Computed values

DFT-r2SCAN run on face-centred cubic Rh(111) contact with a 11-atomic-layer rocksalt-structure TiN(111) interlayer, N-terminated, bottom-up layer order, 9:7:9 surface meshes in the common cell, largest strain 1.2%, in-plane misorientation of close-packed rows 19° between layers 1 and 2 and 19° between layers 2 and 3, twinned electrodes (remark: an idealized interface) finished: TiN/upper Rh interfacial interlayer spacing = 1.88 angstrom, nearest-neighbor N-Rh distance (shortest) across the upper TiN/Rh interface = 1.99 angstrom, nearest-neighbor Ti-Rh distance (shortest) across the upper TiN/Rh interface = 2.92 angstrom
ωB97M-V//r²SCAN+rVV10 run on F-terminated m-ZrO₂(1̄11) (18.0 F nm⁻²), reaction Zr* + 4 F* + Ga(NMe2)3(g) → Zr vacancy + ZrF3(NMe2)(g) + GaF(NMe2)2(g) at a top Zr atom (originally bonded to already come out onto the surface, 6.4 Å from its site, and has 6 F), rebuilt surface, 1.33 nm² simulation cell (remark: r2SCAN+rVV10 missed its lab check on which materials etch; the surface has many rebuilt forms, and lower ones may exist; the surface is metastable, as it has a lower form) finished: energy of the overall reaction per atom removed = 2.98 eV
DFT-r2SCAN run on amorphous InGaZnO4 (cooled at 3 K/ps), O atom (bonded to 2 In and 2 Ga; to 1 In and 2 Ga without the defect; 3.13 Å from the defect) at an O vacancy holding one H (charge +1; as H on metal; the missing O was bonded to 2 In, 1 Ga and 1 Zn; nearest metals In at 2.1 Å, Zn at 2.2 Å, Ga at 2.2 Å, In at 2.8 Å and Ga at 3.3 Å) (remark: not checked against measurements; a learned potential made the glass; includes a lasting rearrangement of the glass; without the cell's charged background, about 0.2 eV higher per unit of positive charge; with the core hole its sign may differ) finished: initial-state O 1s core-level shift (CLS) from the mean O binding energy in the defect-free film = 0.48 eV, O 1s binding energy shift in the initial-state approximation, relative to the same atom without the defect = 0.27 eV
DFT-r2SCAN run on tungsten in Im3̄m, no. 229, relaxed [100] tensile loading at a fixed hydrostatic pressure of 8 GPa, with the pressurized crystal as the stress and strain reference finished: true stress σ at a tensile strain of 15% = 34.6 GPa, true stress σ at a tensile strain of 17.5% = 33.9 GPa
ωB97M-V//ωB97X-D3(BJ) run on gas-phase dissociation HfCp2Cl2⁻ → HfCpCl2⁻ + Cp (remark: not checked against measurements; a ground state's spin is unsure) finished: reaction energy for dissociation at 0 K = 3.88 eV
DFT-r2SCAN run on amorphous InGaZnO_x (In/Ga/Zn molar ratio 5/1/3), Ga atom (bonded to 5 O; 2.94 Å from the defect) at interstitial H (charge -1; as a hydroxyl; nearest metals Zn at 2.4 Å, In at 2.6 Å, Zn at 2.6 Å, In at 2.7 Å and Zn at 2.9 Å) (remark: not checked against measurements; a learned potential made the glass; it may ionize in a larger cell; metals trap two of the electrons, and in HSE06 such forms are almost never as stable as charge +1; includes a lasting rearrangement of the glass; without the cell's charged background, about 0.2 eV higher per unit of positive charge; with the core hole its sign may differ) finished: initial-state Ga 1s core-level shift (CLS) from the mean Ga binding energy in the defect-free film = 0.36 eV, Ga 1s binding energy shift in the initial-state approximation, relative to the same atom without the defect = 0.13 eV
r²SCAN+rVV10 run on initially bare Ge(100), with buckled dimers (p(2×2)), after adsorbing 4.7 F per nm², removal of one surface atom as GeF(g), 1.28 nm² cell (remark: not checked against measurements; an upper bound) finished: lowest-energy removal cost among the sites examined, any ligands taken off the surface = 4.36 eV
B2GP-PLYP-D3(BJ)//ωB97X-D3(BJ) run on the gas-phase ion-pair formation e⁻ + IrCp(py) → IrCp⁻ + pyridine⁺ + e⁻, py: pyridine (remark: not checked against measurements) finished: thermochemical onset at 0 K = 11.89 eV